Computed values

Cr diffusion in fcc Au (bulk) was studied in r2SCAN (remark: this method missed its lab check), where its energy of substitutional Cr above the most favourable Cr configuration there equals 0.00 eV and its energy of substitutional Cr paired with an Au-site vacancy, relative to the lowest-energy Cr state there equals 0.42 eV.